Computed values

gaseous SnBr2I, name: dibromoiodotin; binary-encounter-Bethe (BEB) theory on G0W0 levels//ωB97X-D3(BJ) (remark: not checked against measurements); ⟨σ_ion v⟩ for Maxwellian electrons at kT_e = 2 eV 8.1e-16 m³/s; ⟨σ_ion v⟩ for Maxwellian electrons at kT_e = 3 eV 6.2e-15 m³/s; ⟨σ_ion v⟩ for Maxwellian electrons at kT_e = 5 eV 3.6e-14 m³/s; ⟨σ_ion v⟩ for Maxwellian electrons at kT_e = 10 eV 1.6e-13 m³/s